First-principles data

[r2SCAN+D3(BJ)-ATM] Y6ScAlN8 (space group P2/m), neutral Y vacancy (site 3 of 4), vs. pure elements, 32 atoms/cell: E_f = 9.22 eV
[HSE] Ca5Mg (space group P-62m), neutral antisite Ca on the Mg sublattice, Ca-rich case, periodic cell with 36 atoms (remark: doubtful: it includes the strain energy of another functional's geometry): E_f = 0.30 eV
[HSE] Al3B2As5 (space group R3m), neutral B vacancy (site 2 of 2), vs. pure elements, 70 atoms/cell (remark: doubtful: it includes the strain energy of another functional's geometry): E_f = 1.56 eV
[GGA-PBEsol] La6Ge2AsTe3 (space group P-1), neutral La vacancy (next to 1 As, 2 Ge and 3 Te), vs. pure elements, 36 atoms/cell: E_f = 4.59 eV
[HSE] RuPt2CuAl2 (space group P-4m2), neutral native Cu interstitial, vs. pure elements, 24 atoms/cell (remark: doubtful: it includes the strain energy of another functional's geometry): E_f = -1.54 eV
[HSE] RbKSb2S4 (space group C2), neutral Rb vacancy, 32-atom cell, from the pure elements (remark: doubtful: it includes the strain energy of another functional's geometry): E_f = 3.54 eV
[GGA-PBEsol] gunningite (H2ZnSO5), neutral O vacancy (next to 1 H and 1 S), vs. pure elements, 36 atoms/cell: E_f = 3.01 eV
[r²SCAN] CaMg2S3 (space group Immm), neutral interstitial Cu atom, vs. pure elements, 30 atoms/cell: E_f = 3.46 eV
[r²SCAN] Co3Ni3Cu (space group P6_3/m), neutral Ni vacancy, vs. pure elements, 28 atoms/cell: E_f = 1.59 eV
[MACE-MPA-0 (machine-learned potential)] SrMg2Sn2 (space group P4/nmm), neutral Sn-on-Mg antisite (5-fold site), 30-atom cell, from the pure elements: E_f = 0.62 eV
[TM] Pd3AuTe8 (space group C2/m), neutral Te vacancy (site 3 of 3), vs. pure elements, 36 atoms/cell (remark: doubtful: it includes the strain energy of another functional's geometry): E_f = 1.53 eV
[PET-OMat-S (machine-learned potential)] ordered Cd0.75Zn0.25Se (space group Amm2), neutral Zn vacancy, vs. pure elements, 32 atoms/cell: E_f = 3.13 eV
[vdW-DF-cx] Ge8Si5C3 (space group Cm), neutral Si vacancy (site 5 of 5), vs. pure elements, 48 atoms/cell (remark: doubtful: it includes the strain energy of another functional's geometry): E_f = 2.39 eV
[DFT-LDA] Sc3Ti5N8 (space group R-3m), neutral antisite Ti on the Sc sublattice, vs. pure elements, 32 atoms/cell (remark: doubtful: it includes the strain energy of another functional's geometry): E_f = 0.70 eV
[r2SCAN+D3(BJ)-ATM] CsKSiH6 (space group F-43m), neutral Cs vacancy, vs. pure elements, 72 atoms/cell: E_f = 4.06 eV
[GGA-PBEsol] PtPd4InGe (space group P4/mmm), neutral Pd-on-Ge antisite, 28-atom cell, from the pure elements: E_f = 3.72 eV
[GGA-PBEsol] Ba2Pt3PdGe4 (space group P-4m2), neutral Ge vacancy (site 3 of 3), 30-atom cell, from the pure elements: E_f = 1.75 eV
[GGA-PBEsol] CdHgSSe (space group Cm), neutral S vacancy (site 4 of 4), vs. pure elements, 32 atoms/cell: E_f = 1.87 eV
[GGA-PBEsol] Ca2Cr3O8 (space group C2/m), neutral antisite Cr on the Ca sublattice, vs. pure elements, 26 atoms/cell: E_f = 4.12 eV
[PET-MAD-S 1.6 (machine-learned potential)] BaCuAs (space group P6_3/mmc), neutral As vacancy, vs. pure elements, 24 atoms/cell: E_f = 4.01 eV
[r2SCAN+SOC] YRhAl4Ge2 (space group R-3m), neutral antisite Rh on the Ge sublattice, vs. pure elements, 32 atoms/cell: E_f = 0.36 eV
[DFT-LDA] Pb3SnS4 (space group P2_1/m), neutral S vacancy (next to 5 Pb and 1 Sn), vs. pure elements, 32 atoms/cell (remark: doubtful: it includes the strain energy of another functional's geometry): E_f = 2.85 eV
[PET-MAD-S 1.6 (machine-learned potential)] ordered W0.25Mo0.75 (space group Pm-3n), neutral W vacancy, W-rich case, periodic cell with 32 atoms: E_f = 2.67 eV
[r2SCAN+SOC] La2RhPtZn4 (space group Amm2), neutral La vacancy (17-fold site), vs. pure elements, 32 atoms/cell (remark: doubtful: it includes the strain energy of another functional's geometry): E_f = 3.60 eV